Computed values

## Sn3SiO8 (Cmmm)
PBE0 results
calculated VBM–CBM gap: 3.8 eV

## Al2PAs (P3m1)
GW (G0W0 from PBE) results
calculated VBM–CBM gap: 2.4 eV

## Ti3C2 MXene (P63/mmc)
vdW-DF-C09 results
calculated VBM–CBM gap: 0.0 eV

## KCuTiN2 (P-4m2)
DFT-LDA results
calculated VBM–CBM gap: 1.1 eV